Simulation summary

- one Re atom on free-standing graphene with a six-atom hole (one ring): r²SCAN+rVV10 (remark: this method missed its lab check; a second code binds it more weakly) binding energy at the most stable site, relative to the free atom (positive = bound) 8.29 eV
- copper [Fm-3m], interstitial O paired with Ti substituting for Cu, separated by 4.12 Å, 1 host atom adjacent to both, 6 Cu around O, 108-site supercell: DFT-r2SCAN (remark: not checked against measurements) binding energy of the complex (positive if association is favoured) 0.048 eV
- aluminium [Fm-3m], interstitial N paired with Ti substituting for Al, cell with 108 lattice sites, defect–defect distance 3.51 Å, 2 bridging host atoms, N 4-fold coordinated to Al: DFT-r2SCAN (remark: not checked against measurements; the interaction reaches far, so further shells and periodic images may matter) binding energy of the complex (positive if association is favoured) -0.192 eV
- single Al atom on freestanding 1T-TiS2 monolayer with two S vacancies at nearest sites on opposite faces: RPBE on r²SCAN+rVV10 geometries (remark: the same calculation in r2SCAN+rVV10 missed its lab check; the empty opening is metastable) binding energy at the most stable site, relative to the free atom (positive = bound) 2.62 eV, ETS − E_free atom for penetration through the sheet -1.17 eV, lowest-energy-site energy with respect to an adatom on the pristine monolayer 0.29 eV, ΔETS for passing through the sheet (ref. adatom on pristine sheet) 1.74 eV
- one Fe atom on free-standing monolayer 1H-WSe2 with a vacancy of one W and all its six Se neighbours: RPBE on r²SCAN+rVV10 geometries (remark: the same calculation in r2SCAN+rVV10 missed its lab check; the empty opening is metastable) binding energy at the most stable site, relative to the free atom (positive = bound) 4.86 eV, lowest-energy-site energy with respect to an adatom on the pristine monolayer -4.03 eV
- one Rh atom on free-standing pristine monolayer 1T-TiS2: RPBE on r²SCAN+rVV10 geometries (remark: the same calculation in r2SCAN+rVV10 missed its lab check) binding energy at the most stable site, relative to the free atom (positive = bound) 4.10 eV, ETS − E_free atom for penetration through the sheet -2.42 eV
- one Zr atom on free-standing graphene with a four-atom hole (one C and its three neighbours) whose 6 rim atoms each carry one H: RPBE on r²SCAN+rVV10 geometries (remark: the same calculation in r2SCAN+rVV10 missed its lab check) binding energy at the most stable site, relative to the free atom (positive = bound) 3.18 eV, ETS − E_free atom for penetration through the sheet -2.69 eV, lowest-energy-site energy with respect to an adatom on the pristine monolayer -1.79 eV, ΔETS for passing through the sheet (ref. adatom on pristine sheet) -1.31 eV
- single Hf atom on freestanding 1T-SnS2 monolayer with one S vacancy in the top S layer: r²SCAN+rVV10 (remark: this method missed its lab check; a lower state that displaces an atom of the sheet isn't counted) binding energy at the most stable site, relative to the free atom (positive = bound) 9.45 eV, formation energy at the most stable site, referenced to bulk Hf -2.76 eV, lowest-energy-site energy with respect to an adatom on the pristine monolayer -2.85 eV
- molybdenum [Im-3m], N_i-O_i defect pair, 108-site supercell, pair separation 2.86 Å, 1 common host neighbor, N coordinated by 6 Mo and O by 5 Mo: DFT-r2SCAN (remark: not checked against measurements; the interaction reaches far, so further shells and periodic images may matter) binding energy of the complex (positive if association is favoured) 0.456 eV
- Mg adatom on free-standing graphene with a 21.8° tilt grain boundary of pentagon-heptagon pairs: rev-vdW-DF2 on r²SCAN+rVV10 geometries (remark: the same calculation in r2SCAN+rVV10 missed its lab check) binding energy at the most stable site, relative to the free atom (positive = bound) -0.21 eV, ETS − E_free atom for penetration through the sheet 6.28 eV, lowest-energy-site energy with respect to an adatom on the pristine monolayer 0.36 eV, ΔETS for passing through the sheet (ref. adatom on pristine sheet) 6.43 eV
- one Sc atom on free-standing graphene with a trivacancy: rev-vdW-DF2 on r²SCAN+rVV10 geometries (remark: the same calculation in r2SCAN+rVV10 missed its lab check) binding energy at the most stable site, relative to the free atom (positive = bound) 6.97 eV, ETS − E_free atom for penetration through the sheet -6.85 eV, lowest-energy-site energy with respect to an adatom on the pristine monolayer -5.42 eV, ΔETS for passing through the sheet (ref. adatom on pristine sheet) -5.31 eV
- lone copper atom on a free-standing one-layer h-BN membrane with a 21.8° pentagon/heptagon tilt grain boundary of the N-N bonded type: rev-vdW-DF2 on r²SCAN+rVV10 geometries (remark: the same calculation in r2SCAN+rVV10 missed its lab check) binding energy at the most stable site, relative to the free atom (positive = bound) 0.52 eV, ETS − E_free atom for penetration through the sheet 1.45 eV, lowest-energy-site energy with respect to an adatom on the pristine monolayer -0.17 eV, ΔETS for passing through the sheet (ref. adatom on pristine sheet) 1.80 eV
- copper dialuminide [I4/mcm], interstitial O paired with Mo substituting for Al, θ phase structure, 96-site supercell, 2.24 Å apart, sharing no host neighbours, O beside 3 Al: PBEsol on rescaled r²SCAN geometries (remark: not checked against measurements; the interaction reaches far, so further shells and periodic images may matter) binding energy of the complex (positive if association is favoured) -0.592 eV
- single Bi atom on freestanding 1T-PtSe2 monolayer with one Se vacancy in the top Se layer: HSE06+rVV10 on r²SCAN+rVV10 geometries (remark: the same calculation in r2SCAN+rVV10 missed its lab check; may not be converged) binding energy at the most stable site, relative to the free atom (positive = bound) 3.90 eV, ETS − E_free atom for penetration through the sheet -0.42 eV, lowest-energy-site energy with respect to an adatom on the pristine monolayer -2.87 eV, ΔETS for passing through the sheet (ref. adatom on pristine sheet) 0.60 eV
- single Ir atom on freestanding pristine monolayer 1H-WSe2: rev-vdW-DF2 on r²SCAN+rVV10 geometries (remark: the same calculation in r2SCAN+rVV10 missed its lab check) binding energy at the most stable site, relative to the free atom (positive = bound) 2.94 eV, ETS − E_free atom for penetration through the sheet -1.47 eV
- one Au atom on free-standing pristine monolayer MoS2 in the 1H phase, under 4% biaxial tension: HSE06+rVV10 on r²SCAN+rVV10 geometries (remark: the same calculation in r2SCAN+rVV10 missed its lab check) binding energy at the most stable site, relative to the free atom (positive = bound) 0.83 eV, ETS − E_free atom for penetration through the sheet 1.48 eV